First-principles data

ωB97X-D3(BJ) run on gaseous PMe2(tBu)⁺, doublet, cation of: (tert-butyl)dimethylphosphine finished: Hirshfeld charge on the P atom = 0.45 e, Hirshfeld charge on each methyl ligand = 0.15 e, Hirshfeld charge on the tert-butyl ligand = 0.25 e, Hirshfeld spin population on the P atom = 0.71, Hirshfeld spin population on each methyl ligand = 0.09, Hirshfeld spin population on the tert-butyl ligand = 0.11